DFT (PBEsol) run on η-Sn4Au (space group Ccce), (001)-oriented surface, slab thickness = 6.7 Å finished: surface formation energy = 0.69 J/m²
r2SCAN+rVV10 run on MoPt (space group Pmma), (001) surface, 4.9 Å film (remark: doubtful: it includes the strain energy of another functional's geometry) finished: surface formation energy = 2.56 J/m²
DFT-LDA run on rock-salt PbS, (110)-oriented surface, slab thickness = 4.2 Å finished: surface formation energy = 0.34 J/m²
DFT (PBEsol) run on mitrofanovite Pt3Te4 (space group R-3m), (10-11)-oriented surface, slab thickness = 6.9 Å (remark: doubtful: it includes the strain energy of another functional's geometry) finished: surface formation energy = 0.80 J/m²
DFT (PBEsol) run on ZrTi2NbN4 (space group R3m), (11-20) surface, 4.6 Å film finished: surface formation energy = 2.85 J/m²
DFT (PBEsol) run on Pb2SnSeTe2 (space group P-3m1), (10-10)-oriented surface, slab thickness = 15.4 Å finished: surface formation energy = 0.42 J/m²
DFT (PBEsol) run on PtPdSi2 (space group Pmn21), (100) surface, 7.1 Å film finished: surface formation energy = 1.68 J/m²
r2SCAN meta-GGA run on AlSb, (110)-oriented surface, slab thickness = 8.7 Å finished: surface formation energy = 0.65 J/m²